First-principles data

WC gives Ga2NAs [P3m1] (on the lattice of Ga2NP) a density of states within about 0.2 eV of the Fermi level of 0.123 states/eV per atom. HSE06@PBE gives PtHfS<sub>2</sub>Se<sub>2</sub> [Pm] (+4.5% shear strain between [010] and [100]) a calculated band gap of 0.81 eV. r2SCAN+D3(BJ) gives WMoSe<sub>4</sub> (tungsten molybdenum selenide) [P-6m2] (+1% biaxial strain in the (0001) plane) a volume of 20.8 Å³ per atom. rev-vdW-DF2 predicts that SnGeSTe [R3m] has a hole mass (harmonic mean over directions) of 0.146 m_e. CHGNet 0.3.0 (machine-learned potential) gives Sr<sub>3</sub>CoIrO<sub>6</sub> (strontium cobalt iridium oxide) [R-3c] (+3% biaxial strain in the (0001) plane) an energy relative to the unstrained cell of 10.90 meV/atom and a mean in-plane stress, positive in tension of 3.982 GPa. GGA-PBEsol predicts that B2 AlCo [Pm-3m] (on the lattice of CoFe) has a mean distance to the nearest neighbour of 2.424 Å and a mean distance from the Al site to its 8 nearest neighbours of 2.424 Å. GGA-PBE gives Co<sub>3</sub>Bi<sub>2</sub>P<sub>2</sub> (cobalt bismuth phosphide) [C2/m] a volume of 17.7 Å³ per atom. GGA-PBEsol gives ZnSe (zinc selenide) (+3.6% biaxial strain in the (001) plane, other dimensions held) an electron effective mass of 0.08 electron masses. As measured, unstrained ZnSe (cubic, F-43m) has an electron mass of 0.16 m_e.